First-principles data

G₀W₀@r²SCAN (with r²SCAN's spin-orbit coupling added) predicts that BeTe4SeO10F4 in Pm has a calculated least direct gap by G0W0 with spin-orbit coupling of 5.95 eV and a calculated excess of the least direct gap over the band gap by G0W0 with spin-orbit coupling of 0.06 eV. r²SCAN+rVV10 predicts that LaCCl in C2/m, #12 has a volume of 23.1 Å³/atom. r²SCAN predicts that Rh₄Mn₃Er₂B₆ in R3̄m, #166 has a density of 8.84 g/cm³, an energy above competing phases of 225 meV/atom and a states at Fermi level of 0.44 per eV per atom. r²SCAN+rVV10 gives PSe₂ in P2₁, #4 a density of 4.15 g/cm³, an energy above competing phases of 33 meV/atom and a cohesive energy of 3.01 eV/atom. r²SCAN predicts that the (0001) surface of Ni4Sb3Te2 in P-6m2 (no spin) has a surface energy of 0.08 J/m2. r²SCAN gives Sc2W in I4/mcm a magnetic moment of 0.00 μB/atom. r²SCAN predicts that Ta₆MnPb₅LiS₁₃ in R3m, #160 has a density of 7.98 g/cm³, an energy above competing phases of 19 meV/atom, a cohesive energy of 5.11 eV/atom and a states at Fermi level of 0.22 per eV per atom. r²SCAN predicts that ScAgBa₂O₄ in P4/mmm, #123 has a formation energy of -2.72 eV/atom.